Computed values

At the HSE06 hybrid DFT level, interstitial hydrogen near the interface between amorphous HfO<sub>2</sub> and the underlying amorphous In<sub>3</sub>GaZn<sub>2</sub>O<sub>8</sub> (0.6 Å into the amorphous HfO2 from interface 1, bonded to 1 O at charge +1, bonded to 2 Hf + 1 Zn at charge -1) (remark: one site in one model) shows an integrated spin density in charge state +1 of 0.00 Bohr magnetons, a shortest interatomic distance from the H atom to a bonded neighbour, O, charge state +1 of 0.967 Å and an IAO atomic charge of H for the defect in charge state +1 of 0.38 e.

At the r2SCAN meta-GGA level, a Ga atom (neighbours O at 1.81, 1.84, 1.86 and 1.88 Å; nearest metal Zn at 2.79 Å; 2.88 Å from the defect) at an O vacancy (charge +2; the missing O was bonded to 2 Ga and 2 Zn; nearest metals Zn at 1.6 Å, Zn at 2.1 Å, Ga at 2.4 Å, Ga at 2.9 Å and Zn at 3.1 Å) in amorphous Ga-Zn-O with Ga:Zn = 1:2 (remark: not checked against measurements; a learned potential made the glass; includes a lasting rearrangement of the glass; without the cell's charged background, about 0.2 eV higher per unit of positive charge; with the core hole its sign may differ) shows an initial-state Ga 1s core-level binding energy shift relative to the Ga average in the defect-free film of 0.13 eV and an initial-state Ga 1s core-level shift (CLS) from the same atom's binding energy in the pristine structure of 0.36 eV.

According to HSE06 on r2SCAN+rVV10 geometries, monoclinic (P21/c) HfO2 with Y on 12.5% of the cation sites and compensating vacancies on 3.12% of the O sites, with the dopants filling adjacent cation planes in turn, normal to the polar phase's a axis (stress-free, Hf28Y4O62 cell) (remark: not checked against measurements) has an energy relative to the polar o-phase (Pca2_1) of -47.5 meV per formula unit.

According to HSE06-D3(BJ)//r2SCAN+rVV10 with a ωB97M-V cluster correction, the etch step (*N)2(*NH)GeF + HCl(g) → (*N)2GeClF···*NH2 (HCl adding across the Ge-N back bond (to *NH); Ge in place of the reacting Si atom) on β-phase Si<sub>3</sub>N<sub>4</sub> (0001) surface functionalized with NH<sub>2</sub> at 6.0 groups/nm² and NH at 6.0 groups/nm² (1.50 nm² cell) (remark: not checked against measurements) has an E(product) − E(separated reactants) of 0.01 eV.

According to LDA on r2SCAN+rVV10 geometries, a shorted capacitor of wurtzite Al0.67Sc0.33N (0001) between Pt(111) electrodes (8 cation planes thick, ordered alloy with zigzag chains of the rarer cation, fcc Pt strained to fit the film, abrupt single-domain model, with 1/3 N removed for each outermost cation at its top interface, polarized away from the top interface) (remark: not checked against measurements) has an internal electric field along the film normal (positive along the polarization) of 3.0 MV/cm.

At the r2SCAN with semicore states level, an O atom (bonded to 3 In at 2.09 to 2.23 Å) in amorphous mixed oxide of indium, gallium and zinc in the atomic proportions 2:1:2 (defect-free, quenched sample 1) (remark: such values missed their lab check; a learned potential made the glass) shows a ¹⁷O QCC (C_Q) of 5.18 MHz.

According to ωB97M-V//ωB97X-D3(BJ), the gas-phase ion-pair formation e⁻ + C3F6 → C2F3⁻ + CF3⁺ + e⁻ (parent molecule: hexafluoropropene) (remark: not checked against measurements) has a 0 K thermochemical threshold energy of 11.27 eV.

According to DFT (PBEsol), Sr-site-substituted SrTiO<sub>3</sub> in the perovskite structure (3 Ba per 4 f.u.) (lowest arrangement found, (001) film at -2% biaxial strain, space group P4mm, pseudocubic axes a ≤ b) (remark: not checked against measurements; for one orientation of the dopants; omits the quantum motion that keeps real SrTiO3 non-polar; includes local shifts around the defects) has a mean polar off-centring of titanium along the a axis of 0.000 Å, a mean polar displacement Δ_Ti along b of 0.000 Å and an avg. Ti polar shift ∥ c of 0.183 Å.

According to r2SCAN+rVV10 on r2SCAN geometries, amorphous GeO<sub>2</sub> with one added Cu atom (mean over cells' lowest sites) (remark: not checked against measurements; a learned potential made the glass) has a (2+/+) CTL above the VBM of 1.19 eV, a (+/0) CTL above the VBM of 3.19 eV and an acceptor ionization energy (0/-) of 3.20 eV.

At the scalar-relativistic r2SCAN level, an isolated system of one neutral chlorine atom and one neutral zinc atom (lowest electronic state found, classical scattering by the repulsive part of the potential, Cl striking Zn at rest, by laboratory energy) (remark: not checked against measurements) shows a nuclear stopping cross-section ε<sub>n</sub> at an incident energy of 154 eV of 224 eV Å², a nuclear stopping cross-section ε<sub>n</sub> at an incident energy of 463 eV of 394 eV Å², a nuclear stopping cross-section ε<sub>n</sub> at an incident energy of 1542 eV of 693 eV Å² and a nuclear stopping cross-section ε<sub>n</sub> at an incident energy of 4627 eV of 992 eV Å².

At the ωB97M-V/C-PCM//B3LYP-D4 level, Si–Ge bond oxidation in SiH<sub>2</sub>(OH)-Ge(SiH<sub>3</sub>)<sub>3</sub> (SiGe model cluster) by aqueous HO<sub>2</sub>⁻ (3 further explicit waters, etchant at 1 mol/L, multistep oxidation) (remark: this method missed its lab check) shows a Gibbs energy change ΔG for forming the prereaction complex from the separated reactants at 25 °C of -14.1 kJ mol⁻¹, a Gibbs free energy change at 25 °C from the separated reactants to transition state 1 (Si-O bond-forming step) of 15.5 kJ mol⁻¹, a ΔG<sub>IM</sub> relative to the sum of the isolated reactants (adduct intermediate, T = 25 °C) of -25.3 kJ mol⁻¹, a Gibbs free energy of TS2 (Ge–O bond formation, Si–Ge and O–O bond cleavage, H transfer) relative to the separated reactants at 25 °C of -2.4 kJ mol⁻¹ and a G(product complex) − G(separated reactants) at 25 °C of -438.5 kJ mol⁻¹.

At the ωB97X-D3(BJ) level, gaseous ZnEtBr⁺ (doublet, cation of: bromo(ethyl)zinc) shows a vibrational zero-point energy of 1.711 eV.

At the RPBE//rev-vdW-DF2 level, cyclo[CCCH<sub>2</sub>CHCCCH<sub>2</sub>CH]* on Ir(111) (remark: the same calculation in rev-vdW-DF2 missed its lab check) shows an energy of formation from CH<sub>4</sub>(g) and H<sub>2</sub>(g) of 10.52 eV.

At the PBE0-D3(BJ)//ωB97X-D3(BJ) level, the gas-phase dissociative electron attachment e⁻ + HfCp(OMe)3 → HfCp(OMe)2 + OCH3⁻ (remark: not checked against measurements) shows a 0 K thermochemical threshold energy of 3.27 eV.

According to r2SCAN meta-GGA, an O atom (bonded to 4 In at 2.11 to 2.29 Å) in amorphous In-Zn oxide (In:Zn = 2:1) (defect-free, quenched sample 2) (remark: such values missed their lab check; a learned potential made the glass) has a ¹⁷O QCC (C_Q) of -1.74 MHz and an asymmetry parameter η of the electric field gradient tensor of 0.66.

At the r2SCAN+rVV10 level, single Cd atom on freestanding pristine monolayer WS<sub>2</sub> in the 1H phase (remark: not checked against measurements) shows an E<sub>b</sub> for penetration through the sheet, from the landing site of 8.61 eV.